DFT results

- α-cristobalite SiO₂ cut along the (101) plane and hydroxylated to 4.9 Q³ Si–OH groups per nm², etch step (*O)3GeF + HF(g) + H2O(g) → (*O)2GeF2 + *OH + H2O(g) (HF breaking the Ge-O back bond, with H2O as the proton's relay; Ge in place of the reacting Si atom), in-plane cell area of 1.63 nm²: r2SCAN+rVV10 (remark: the saddle covers only a later part of the step; charges from the smooth valence density) QTAIM charge of the reacting Ge atom in the transition state 2.63 e, QTAIM charge of the reacting F atom in the transition state -0.72 e